VWSi₄ (Cmmm)
functional: DFT (PBEsol)
remark: without LO-TO splitting
ω_max(Γ): 433 cm^-1

RuRhAl₂ (Pm), neutral aluminum vacancy (V_Al) (site 6 of 6), 24-site supercell
functional: DFT (PBE)
mean radial displacement of the defect's first coordination shell (positive outward): -0.024 Å
maximum change in position of a host atom: 0.058 Å

YSc₂InN₄ (I-4m2), (100) facet, 4.6-Å-thick slab
functional: DFT (PBEsol)
calculated electronic band gap: 0.96 eV

ordered GaP₀.₂₅As₀.₇₅ (Amm2), neutral interstitial phosphorus (Pᵢ), 32-site supercell
functional: DFT (PBEsol)
remark: doubtful
net spin magnetisation per cell: 0.332 Bohr magnetons
highest spin moment of any atom: 0.052 Bohr magnetons

Hf₃C₂N (C2/m)
functional: r²SCAN+rVV10
remark: doubtful: it includes the strain energy of another functional's geometry
heat of formation: -1.55 eV/atom

MgPbO₂ (P4/nmm), neutral magnesium-on-lead antisite (Mg_Pb), 32-site supercell
functional: HSE06 hybrid DFT
calculated largest spacing between adjacent energy levels near the Fermi level: 3.096 eV
calculated gap between the highest occupied and lowest unoccupied levels: 3.096 eV

D019 WIr₃, (0001) facet, 11.0-Å-thick slab
functional: rev-vdW-DF2
DOS near E_F (about ±0.2 eV): 0.672 states/eV per atom

NiAsSe (P2₁3), (001) facet, 11.8-Å-thick slab
functional: DFT (PBE)
work function: 4.84 eV

W2S5O (I4/mmm)
functional: SCAN
calculated electronic band gap: 0.00 eV

Pb4SnSe5 (R-3m)
functional: DFT (PBEsol)
atomic volume: 28.0 Å^3/atom

TiTaNbC₃ (I4mm), neutral titanium-on-niobium antisite (Ti_Nb), 30-atom simulation cell, with respect to the elemental phases
functional: PET-OMat-S (machine-learned potential)
E_form: -0.88 eV

ordered AlTe₀.₅Se₀.₅ (R3m), sheet, 1L
functional: PBE+D3(BJ)
energy of cleavage: 0.28 J/m^2